Within CCSD(T)//ωB97X-D3(BJ), the gas-phase ion-pair formation e⁻ + HCHO → CH2⁺ + O⁻ + e⁻ (remark: not checked against measurements) is found to have a thermodynamic threshold (T = 0 K) of 16.56 eV.

LaCuSb2 (space group P4/nmm) (r2SCAN structure) was studied in HSE06 (remark: without dispersion, so weakly bound layers or chains may lie too far apart), where its ⟨vF⟩ equals 11.2 ×10⁵ m/s.

Within r2SCAN, wz-AlN:Zn,Hf with 8.33% Zn and 8.33% Hf as percentages of all cation sites (zero external stress, random alloy modelled by one Al40Zn4Hf4N48 SQS, no domain walls) (remark: not checked against measurements) is found to have an elastic stiffness constant C11 of 361 GPa, an elastic stiffness constant C12 of 141 GPa, an elastic stiffness constant C13 of 114 GPa, an elastic stiffness constant C33 of 323 GPa and an elastic stiffness constant C44 of 108 GPa.

Within HSE06, bromine at the selenium position in hexagonal CdSe (atoms exchanged with reservoirs of the pure elements) (remark: not checked against measurements) is found to have a midgap formation energy of -0.42 eV, a preferred defect charge q with the electron chemical potential at mid-gap of 1 e and a formation energy at the VBM for charge state +1 of -1.21 eV.

the aqueous cleavage of the Ti-N bond of Ti(NH2)3-NHTi(NH2)3 (a cluster model of a nitrogen-rich nitride of Ti) by F⁻ (explicit solvation by 3 further H2O, 1 mol dm⁻³ etchant, mechanism in which the metal first coordinates the new ligand) was studied in LC-ωPBE-D3(BJ)/SMD//B3LYP-D4 (remark: this method missed its lab check; rough, as its top isn't a saddle; the metal has fewer neighbors than in many solids, so may react far more easily than its film; the metal may hold too few waters; ωB97M-V's barriers on metals are below measured ones; forms with a further bridge, which can be much lower, were left out), where its Gibbs free energy of activation ΔG‡ at 25 °C for the greatest climb from the reactants or any previously reached minimum equals 39.2 kJ mol⁻¹ and its base-10 logarithm of the per-bond Eyring rate in s⁻¹ at 25 °C and an etchant concentration of 1 mol L⁻¹ equals 5.9.

gaseous Rh(MeCp)(CO) (name: carbonyl(methylcyclopentadienyl)rhodium) was studied in ωB97M-V//ωB97X-D3(BJ), where its Rh(4d) character of the attached electron's orbital at the anion's equilibrium geometry equals 44 %, its C(2p) character of the attached electron's orbital at the anion's equilibrium geometry equals 29 %, its Rh(5s) character of the attached electron's orbital at the anion's equilibrium geometry equals 18 % and its r_rms (added-electron orbital, anion at its optimized geometry) equals 1.9 Å.

the aqueous cleavage of the Si-Si bond of SiH2(OH)-SiH2SiH3 (a cluster model of silicon) by water (3 further explicit waters, in pure water, direct path with no adduct) was studied in LC-ωPBE-D3(BJ)/SMD//B3LYP-D4 (remark: this method missed its lab check), where its Gibbs free energy of activation ΔG‡ at 25 °C for the greatest climb from the reactants or any previously reached minimum equals 109.4 kJ mol⁻¹ and its decadic logarithm of the Eyring–Polanyi rate per bond in s⁻¹ at 25 °C in neat water equals -6.4.

an adsorbed Al5 cluster on the basal plane of monolayer 1T-PtSe2 (unreacted with the surface) was studied in PBEsol (remark: the same calculation in r2SCAN+rVV10 missed its lab check; rests on an intact structure that is metastable against reacting with the surface; the program warned about an electronic state; the flat form isn't level), where its energy of the heaped or upright form less the flat-lying form equals -0.04 eV.

The reaction SiMe2(NMe2)2 → C6H17N2Si* + H* (by C-H scission; SiMe2(NMe2)2 = bis(dimethylamino)dimethylsilane) on pristine Pt(111) (surface cell area 1.07 nm², p = 10 Pa) was studied in transition-state theory on optB88-vdW//r2SCAN+rVV10 (remark: r2SCAN+rVV10 missed its lab check on sticking probabilities; assumes that the H is carried off; its electronic state is in doubt), where its log10(r_net / s⁻¹) per site at 150 °C, competing reactions neglected equals 4.1, its log10(r_net / s⁻¹) per site at 250 °C, competing reactions neglected equals 4.1, its log10(r_net / s⁻¹) per site at 350 °C, competing reactions neglected equals 3.2 and its log10(r_net / s⁻¹) per site at 450 °C, competing reactions neglected equals 2.3.

Within rev-vdW-DF2, substitutional F on the P site in freestanding single-layer black phosphorus (remark: not checked against measurements) is found to have a formation energy when neutral (from F2 gas and black P) of -1.73 eV and a formation energy when neutral (with P from the monolayer itself and the rest from the elements) of -1.62 eV.

Within r2SCAN+rVV10, the reaction Ru(tmm)(CO)3 → Ru(tmm)(CO)2* + CO (Ru(tmm)(CO)3 = tricarbonyl(trimethylenemethane)ruthenium) at a full inhibitor layer of trimethoxy(phenyl)silane (bound by SiPh(OMe)3 + H* → SiC8H11O2* + CH4O; 2.1 per nm²), less one molecule per cell, on amorphous SiO2 with 4.1 OH/nm² (1.45 nm² supercell) (remark: an unconfirmed saddle; one patch of a glass that a learned potential made; the reference layer relaxed to a lower form; the slab has a lower form) is found to have a qB(reacting O, TS) from Bader charge analysis of -1.49 e, a qB(reacting Ru, TS) from Bader charge analysis of 0.88 e and a qB(reacting C, TS) from Bader charge analysis of 1.16 e.

One CH4 molecule in a-SiOC (9 at.% C, H-free, Si42C10O64 supercell) (site of lowest insertion energy in one supercell, nearest atom of the unperturbed glass 3.34 Å from its center, tightest contact H–O 2.77 Å) was studied in r2SCAN+rVV10 (remark: not checked against measurements; the glass is a bond-switching model), where its solution energy (relative to the free gas, negative if bound) equals -0.33 eV and its zero-point vibrational energy (ZPVE) correction to the solution energy equals 0.03 eV.

Within optB88-vdW//r2SCAN+rVV10, the reaction Hf(NMe2)4 → C8H23HfN4* + H* (by C-H scission, on the surface's metal atoms; Hf(NMe2)4 = tetrakis(dimethylamido)hafnium) at a full inhibitor layer of 3-hexyne (bound by hexyne → C6H9* + ½ H2; 2.8 per nm²) on clean TiN (100) facet (1.78 nm² supercell) (remark: not checked against measurements; from a constrained structure, not a true saddle; its electronic state is in doubt) is found to have an activation barrier from the adsorbed state of 1.60 eV.

Phosphorus at the indium position in bixbyite In2O3 (space group No. 206) (ground-state configuration in each charge state) was studied in HSE06 (remark: not checked against measurements), where its formation enthalpy change ΔHf of the defect (q = +2, EF = E_VBM) at -1.5% hydrostatic volumetric strain equals -42 meV, its formation enthalpy change ΔHf of the defect (q = +2, EF = E_VBM) at +1.5% hydrostatic volumetric strain equals 28 meV, its ΔEf at -2% biaxial strain in the (001) plane, lowest-energy defect orientation, q = +2, EF = E_VBM equals -118 meV, its ΔEf at +2% biaxial strain in the (001) plane, lowest-energy defect orientation, q = +2, EF = E_VBM equals -78 meV, its strain-induced shift in formation energy for the lowest-energy defect orientation, uniaxial stress along [110], -1% strain, q = +2, EF = E_VBM equals -36 meV and its strain-induced shift in formation energy for the lowest-energy defect orientation, uniaxial stress along [110], +1% strain, q = +2, EF = E_VBM equals -68 meV.

Within HSE06 ΔSCF on r2SCAN+rVV10 geometries, an O atom (bonded to H and C, and to Al of the surface) of intact adsorbed EtOH on amorphous Al2O3 with 7.2 F per nm² (coverage 0.90 per nm²) (remark: not checked against measurements; one small patch, and a learned potential made the glass; the surface is metastable, as it has a lower form) is found to have a core-level O 1s binding-energy shift (relative to O bonded to H and C in gaseous EtOH) of 2.33 eV.

Within r2SCAN, bulk diffusion of In in fcc Cu (remark: this method missed its lab check) is found to have an Em of the In–vacancy complex on Cu sites of 0.83 eV.